Simulation summary

Formula	Space group	Functional	Bulk modulus K [GPa]
C2 N1 Nb1 Zr2	P-3m1	PET-OMAD-S (machine-learned potential)	242
HfPtPd2 intermetallic	P4/mmm	PET-OMAD-S (machine-learned potential)	197
Li3Lu3Zn2Ag	P-62m	SevenNet-l3i5 (machine-learned potential)	53
BeSiBi2	I-42d	PET-OMAD-S (machine-learned potential)	52
strontium lanthanum silver germanide SrLaAg2Ge2	P-3m1	SevenNet-l3i5 (machine-learned potential)	52
C1 Ge1 Si8 Sn2	Cm	PET-OMat-S (machine-learned potential)	80
Ti2WNi intermetallic	Fm-3m	EAM (force field)	156
hafnium zirconium indium carbide Hf3ZrIn2C2	P3m1	DFT (PBEsol)	137